{"formula": "O vacancy near the interface of a-Al2O3 on In2O3(001) in the bixbyite (Ia-3) structure", "case": "bixbyite In2O3, d = 7.2 Å from interface 2, 4 In neighbours", "xc": "TASK", "remark": "one site in one model; the same calculation in HSE06 missed its lab check", "ε(+2/+1) relative to the valence band maximum of bixbyite In2O3 [eV]": 2.44, "ε(+1/0) relative to the valence band maximum of bixbyite In2O3 [eV]": 2.38}